DFT results

the aqueous conversion of [Sb(HPO4)(OH)2(H2O)]⁻ (seesaw, singlet, ligand bound by 1 phosphoryl O, protonated at phosphoryl O) to [Sb(H2PO4)(OH)3]⁻ (seesaw, singlet, ligand bound by 1 phosphoryl O, protonated at phosphoryl O ×2) (balanced by liquid water; ligand, in any protonation state: phosphate) was studied in ωB97M-V/SMD//B3LYP-D4 with no outer waters (remark: not checked against measurements), where its standard Gibbs energy change at 25 °C equals -2.0 kJ/mol.
Within rev-vdW-DF2, CH₃CCH(ads) on TaSi₂(101̄2) with Si termination is found to have a shortest bond from adsorbate C to surface Si of 1.86 Å, a shortest bond from adsorbate C to surface Ta of 2.45 Å, a C-H bond length within the adsorbate of 1.10 Å and a longest C-C bond length within the adsorbate of 1.51 Å.
Within r2SCAN + defect scattering theory, Zr at a substitutional site in cubic Ag (space group Fm3̄m) is found to have a residual resistivity in the dilute limit of 13.2 μΩ cm per at.%.
the aqueous cleavage of the Si-O bond of SiH2(SiH3)-OH (a cluster model of silicon) by HF2⁻ (1 M etchant, 3 more waters treated explicitly, associative channel) was studied in PBE0-D3(BJ)/SMD//B3LYP-D4 (remark: this method missed its lab check), where its Gibbs energy barrier at 25 °C (largest rise from the reactants or any minimum reached first) equals 58.0 kJ/mol and its log10 of the Eyring rate per bond in s⁻¹ (25 °C, 1 mol/L of etchant) equals 2.6.
Within TASK on r2SCAN geometries, gallium-doped 4H-SiC (P6_3mc) containing 1.3×10²¹ cm⁻³ of substitutional Ga_C (2.78% of that sublattice) (r2SCAN cell dimensions of the dopant-free crystal, periodic neutral dopants, h site 4-fold coordinated by Si, local point group 3m, spin-orbit effects excluded) (remark: not checked against measurements; another form is close in energy, and other methods may prefer it; the valence band edge is ill-defined) is found to have a calculated mean energy of the second-lowest minority-spin impurity band in the gap (above the valence band edge) of 1.04 eV, a calculated bottom of the second-lowest minority-spin impurity band in the gap (above the valence band edge) of 0.76 eV, a calculated top of the second-lowest minority-spin impurity band in the gap (above the valence band edge) of 1.79 eV, a filling of the second-lowest minority-spin impurity band in the gap of 81 %, a share on Ga of the second-lowest minority-spin impurity band in the gap of 32 % and a share on Ga's neighbors of the second-lowest minority-spin impurity band in the gap of 26 %.
Within HSE06 ΔSCF on r2SCAN+rVV10 geometries, an N atom (in C9H17HfN2; bonded to 2 C and Hf, and to Hf of the surface; one of 2 alike) of the adsorbed product of the step HfCp(NMe2)3 → Hf(C5H5)(NMe2)2* + NMe2* on pristine monoclinic HfO₂(1̄11) (θ = 0.76 nm⁻²) (remark: not checked against measurements; the product may have lower forms) is found to have a core-level N 1s binding-energy shift (relative to N bonded to 2 C and Hf in gaseous HfCp(NMe2)3) of 0.41 eV.
Within ωB97M-V//r2SCAN+rVV10, the reaction N-AlMe(OiPr)* + NH3 → N-Al(NH2)(OiPr)* + CH4 (co-reactant's ligand exchange; following N-H* + AlMe2(OiPr) → N-AlMe(OiPr)* + CH4; the grafted Al is bonded to one N and two NH2 of the surface) on β-Si3N4(0001) with 6.0 NH2 and 6.0 NH per nm² (1.50 nm² cell) (remark: not checked against measurements) is found to have an adsorption energy before reaction (negative if bound) of -0.35 eV, a reaction energy (from the separated reactants to the separated products) of -0.86 eV, a reaction energy (from the separated reactants to the adsorbed products, before desorption) of -1.03 eV and a desorption energy of the gaseous product of 0.17 eV.
crystalline silicon (Fd-3m) with 3.9×10²⁰ cm⁻³ of boron impurities occupying 0.781% of the lattice sites (periodic neutral impurities, r2SCAN lattice of the undoped host, spin-orbit coupling neglected) was studied in r2SCAN (remark: the same calculation in HSE06 missed its lab check), where its calculated change in the band gap on doping (between the host-like band edges) equals -0.010 eV.